{"compound": "MgCdZn4Se6", "space_group": "P3m1", "system": "-2.25% uniaxial strain along [1-100]", "method": "DFT-PBEsol", "average electron effective mass [m_e]": 0.10}
{"compound": "Cr2Ga2S5", "space_group": "P6_3/mmc", "method": "r²SCAN+rVV10", "formation enthalpy [eV per atom]": -0.88}
{"compound": "InGaSSe", "space_group": "R3m", "system": "+0.8% biaxial strain in the (0001) plane", "method": "r²SCAN0", "computed minimum direct band gap [eV]": 2.284}
{"compound": "TaCo3", "space_group": "P6_3/mmc", "method": "DFT-HSE06", "near-Fermi-level density of states (DOS, window half-width ≈ 0.2 eV) [states/eV per atom]": 0.471}
{"compound": "K3SF", "space_group": "Pm-3m", "method": "DFT-r2SCAN", "median of the optical transition energies [eV]": 6.542}
{"compound": "Rb2K2CdBi2", "space_group": "R-3m", "method": "GAM", "remark": "doubtful: the gap is so narrow that the bands may be crossed or inverted", "computed band-gap energy [eV]": 0.11}
{"compound": "Cs2Li2RhO4", "space_group": "Immm", "system": "+2% biaxial strain in the (001) plane", "method": "PBEsol+DMFT", "highest long-lived on-site d-electron moment in the paramagnetic (PM) phase [μB]": 0.751, "maximum equal-time d-shell moment [μB]": 1.407}
{"compound": "C3H3BrN2O3", "space_group": "P2_1/m", "system": "+1% biaxial strain in the (001) plane", "method": "rVV10", "computed minimum direct band gap [eV]": 2.907}
{"compound": "IrRh6In", "space_group": "P4/mmm", "method": "PET-OMAD-S (machine-learned potential)", "volume per atom [Å3/atom]": 14.2}
{"compound": "Cs2NiBr5", "space_group": "P4/mmm", "method": "HISS", "magnetic moment [Bohr magnetons per atom]": 0.00}
{"compound": "Ba4NiTaO8", "space_group": "Cmmm", "method": "DFT-r2SCAN", "maximum local spin moment [μB]": 1.004}
{"compound": "hafnium titanate (HfTiO4)", "space_group": "Pc", "method": "DFT-PBEsol", "average electron effective mass [m_e]": 1.90}
{"compound": "lanthanum trifluoride (LaF3)", "space_group": "P6_3/mmc", "system": "+2% uniaxial strain along [0001], other dimensions held", "method": "GW (G₀W₀@PBEsol)", "computed minimum direct band gap [eV]": 10.90, "median of the optical transition energies [eV]": 16.34, "experimental value": "unstrained LaF3 (P-3c1): band gap 9.7 eV"}
{"compound": "Sc2ZrTiCo4", "space_group": "P4/mmm", "method": "MACE-MPA-0 (machine-learned potential)", "formation enthalpy [eV per atom]": -0.34}
{"compound": "Sc5Co", "space_group": "C2/m", "system": "+0.5% biaxial strain in the (001) plane", "method": "DFT-r2SCAN", "volume per atom [Å3/atom]": 21.7}
{"compound": "Pb2SnS3", "space_group": "Pmmn", "system": "+1% biaxial strain in the (001) plane", "method": "rMS-RPBEl", "computed minimum direct band gap [eV]": 0.873}
{"compound": "PdNiIn2Bi", "space_group": "P3m1", "system": "+2.25% biaxial strain in the (10-10) plane", "method": "DFT-r2SCAN", "c [Å]": 6.064, "crystal density [g/cm3]": 9.531, "average distance from each atom to its closest neighbor [Å]": 2.736, "minimum distance from In to its nearest neighbors [Å]": 2.703, "longest center-to-vertex distance in the In coordination polyhedron [Å]": 3.338, "lattice strain Δd/d0 of the (10-10) planes [%]": -2.678}
{"compound": "Cu12Ga3Ge", "space_group": "Fmm2", "method": "DFT-PBEsol", "computed band-gap energy [eV]": 0.00}
{"compound": "Li2InGaSe2Te2", "space_group": "C2", "method": "DFT-r2SCAN", "volume per atom [Å3/atom]": 28.0}
{"compound": "InGaSbAs", "space_group": "Pmm2", "method": "DFT-HSE06", "remark": "doubtful: it includes the strain energy of another functional's geometry", "formation enthalpy [eV per atom]": -0.29}
{"compound": "FeNiAl2", "space_group": "P4/mmm", "method": "PBEsol+SOC", "near-Fermi-level density of states (DOS, window half-width ≈ 0.2 eV) [states/eV per atom]": 0.554}
{"compound": "Zn6CAs2", "space_group": "P-31m", "system": "at 10 GPa", "method": "DFT-r2SCAN", "near-Fermi-level density of states (DOS, window half-width ≈ 0.2 eV) [states/eV per atom]": 0.161}
{"compound": "Ba3SrV2O8", "space_group": "Amm2", "method": "DFT-HSE06", "maximum local spin moment [μB]": 0.975}
{"compound": "BaSrMnVO6", "space_group": "F-43m", "method": "AM05", "magnetic moment [Bohr magnetons per atom]": 0.21}